First-principles data

At the ωB97M-V//r2SCAN+rVV10 level, the reaction O-SiMe3* + Hf(NEtMe)4 → O-Hf(NEtMe)3* + SiMe3(NEtMe) (inhibitor's displacement; following O-H* + SiMe3(NMe2) → O-SiMe3* + HNMe2; the grafted Si is bonded to one O of the surface) on silanol-terminated SiO$_2$(101) in the α-cristobalite structure, α$_{OH}$ = 4.9 OH/nm² (single silanols only) (in-plane supercell area 1.63 nm²) (remark: not checked against measurements; a higher saddle may lie on the way; includes a rearrangement after desorption) shows an overall barrier (largest rise from any state to a later one, desorption included) of 2.23 eV. According to r2SCAN+rVV10, a Si atom (bonded to 3 Cl and Si) of intact adsorbed Si2Cl6 on amorphous InGaZnO$_4$ surface at a coverage of 6.9 OH per nm² (adsorbed at a surface density of 0.86 × 10¹⁴ per cm²) (remark: one small patch, and a learned potential made the glass; the surface is metastable, as it has a lower form; at best metastable, as a reacted form is lower; a bond of the surface opens) has a shortest bond length Si-Cl of 2.05 Å, a longest bond length Si-Cl of 2.22 Å, a bond length Si-Si of 2.40 Å and a height above the adsorbate-free surface's top heavy atom of 1.7 Å. According to r2SCAN+rVV10, the reaction [C2H5O]* + MoCl5 → Cl* + [C2H5O]MoCl4 at a full inhibitor layer of ethanol (bound by EtOH + OH* → C2H5O* + H2O; 5.9 per nm²) on a-HfO$_2$ with a surface OH coverage of 6.7 per nm² (in-plane cell area 1.19 nm²) (remark: an unconfirmed saddle; one patch of a glass that a learned potential made) has a reacting Mo-O distance at the transition state of 1.98 Å, a reacting Cl-Hf distance at the transition state of 2.91 Å, a reacting Mo-Cl distance at the transition state of 2.43 Å and a reacting O-Hf distance at the transition state of 2.66 Å. According to r2SCAN+rVV10, an O atom (bonded to C, and to Mo of the surface) of intact adsorbed tricarbonyl(2,3-dimethylbutadiene)ruthenium on (110) surface of molybdenum with a 2×1 superstructure of oxygen in threefold hollows at half-monolayer coverage (adsorbed at a surface density of 0.89 × 10¹⁴ per cm²) (remark: at best metastable, as a reacted form is lower) has a bond length O-C of 1.25 Å, a bond length O-Mo (to the surface) of 2.21 Å and a height above the adsorbate-free surface's top heavy atom of 1.1 Å. At the r2SCAN+rVV10 level, the etch step (*Si)SiF3 + F2(g) → *SiF + SiF4(g) (F2 breaking the last Si-Si back bond; once the site has reacted with 2 F2) on Si(111) with a full layer of F, one on each top Si atom (1.15 nm² slab cell) (remark: an adsorbed atom starts beneath the surface) shows a zero-point correction to the adsorption energy before reaction of 0.02 eV. According to transition-state theory on optB88-vdW//r2SCAN+rVV10, the reaction CoCp(CO)2 → C7H4CoO2* + H* (by C-H scission; CoCp(CO)2 = dicarbonyl(cyclopentadienyl)cobalt) at a full inhibitor layer of acetylacetone (enol) (bound by Hacac → C5H7O2* + ½ H2; 2.5 per nm²) on bare ruthenium(0001) (1.57 nm² supercell, gas pressure 10 Pa) (remark: not checked against measurements; the inhibitors move aside, over an unknown barrier; with estimated vibrations) has a Arrhenius activation energy of the reaction from the adsorbed state (250 °C) of 1.09 eV, a log10 of the rate constant of the reaction from the adsorbed state in s⁻¹ (250 °C) of 1.1, a log10 of the reverse rate constant in s⁻¹ (250 °C) of 9.5 and a log10 of the reaction probability per collision (250 °C) of -9.2.